Computed values

At the DFT (r2SCAN) level, skutterudite Co₂Ge₃S₃ (R3̄) shows a high-frequency dielectric constant of 15.8, an ε0 − ε∞ of 6.22, a refractive index of 3.97, an optical birefringence of 0.006, a reflectance in the transparent region below the gap of 0.357 and an electronic dipole polarizability of 25.4 Å³ per formula unit.

At the hybrid DFT (HSE06) level, CuInSe₂ (I4̄2m) shows a high-frequency dielectric constant of 6.45, a refractive index of 2.54, an optical birefringence of 0.006, a reflectance in the transparent region below the gap of 0.189 and an electronic dipole polarizability of 15.8 Å³ per formula unit. Experiment gives CuInSe2 (I-42d) an electronic permittivity of 8.1 (high frequency). Experiment gives CuInSe2 (chalcopyrite, I-42d) a refractive index of 2.8 (at 600 nm).

At the r²SCAN+U and HSE06 level, CaFe2(P2O7)2 (P-1) shows a high-frequency dielectric constant of 3.04, an ε0 − ε∞ of 8.12, a refractive index of 1.74, an optical birefringence of 0.076, a reflectance in the transparent region below the gap of 0.074 and an electronic dipole polarizability of 24.4 Å³ per formula unit.

According to hybrid DFT (HSE06), Rb₂ZnP₂Se₆ (P1̄) has a high-frequency dielectric constant of 4.78, a refractive index of 2.19, an optical birefringence of 0.279, a reflectance in the transparent region below the gap of 0.139 and an electronic dipole polarizability of 41.7 Å³ per formula unit.